DFT results

Compound	Symmetry	System	Theory	Remark	Result
alpha-SnO	P4/nmm	Sb substituting for Sn, 1 in 16	MACE-MPA-0 (machine-learned potential)	doubtful: it includes the strain energy of another functional's geometry	substitution energy 1.0 eV
SiSeS	I212121	-	WC	-	energy of mixing from SiS2 and SiSe2 in the I-42d structure 6.034 meV/atom
alpha-PbF2	Pnma	Ga substituting for Pb, 1 in 8	DFT (PBEsol)	doubtful	lattice constant a 6.362 Å
Na2CdSnTe4	I-42m	-	PET-OMAD-S (machine-learned potential)	-	volume 30 Å³ per atom
GaBAl₂N₂P₂	Pm	-	DFT (PBEsol)	doubtful	mean electronic relative permittivity 9.194; long-wavelength refractive index (mean over directions) 3.032
HfGeTiSiO₈	I4̄m2	-	PBE0	doubtful: it includes the strain energy of another functional's geometry	energy of mixing from HfGeSi2O8 and HfGeTi2O8 in the I-4m2 structure 88.40 meV/atom
Sn₄Ni₃Co₃Te₃S	Cm	-	DFT (LDA)	-	volume 18 Å³ per atom
LuScTaNbO8	P2	-	MACE-MPA-0 (machine-learned potential)	-	bulk modulus 153 GPa